{"compound": "tetragonal MnRh6Ga", "space_group": "P4/mmm, tetragonal", "method": "r²SCAN", "remark": "metallic, and in good metals electrons carry most of the heat", "bulk over shear modulus": 2.35, "longitudinal sound speed [km/s]": 5.69, "transverse sound speed [km/s]": 2.96, "mean sound speed [km/s]": 3.31, "Debye temperature [K]": 412, "minimum lattice thermal conductivity [W/(m K)]": 1.1}
{"compound": "monoclinic Tb3In5S12", "space_group": "P21/m, monoclinic", "method": "r²SCAN", "bulk over shear modulus": 2.40, "longitudinal sound speed [km/s]": 4.38, "transverse sound speed [km/s]": 2.27, "mean sound speed [km/s]": 2.54, "Debye temperature [K]": 267, "minimum lattice thermal conductivity [W/(m K)]": 0.62}